First-principles data

Compound & Space group & System & measured & Method & Remark & Result \\
\hline
alpha-quartz germanium oxide & - & nitrogen at the oxygen position (N_O), 16.7% N substitution & - & DFT-PBEsol & doubtful & max. atomic spin moment ms 0.310 μB \\
rhombohedral MoRe3S4Te4 & #160 & bismuth at the molybdenum position (Bi_Mo), substitution level 1/4 & - & DFT-r2SCAN & - & N(E) within ~0.4 eV of EF 0.282 states/eV per atom \\
face-centered cubic yttrium & - & - & Y (hexagonal, P63/mmc): bulk modulus 41.2 GPa & DFT-PBEsol & - & bulk elastic modulus 42 GPa \\
monoclinic BiSb3Se3Te3 & #6 & sheet, 1-layer slab & - & PBE+D3 & doubtful: it includes the strain energy of another functional's geometry & heat of formation -0.1 eV per atom \\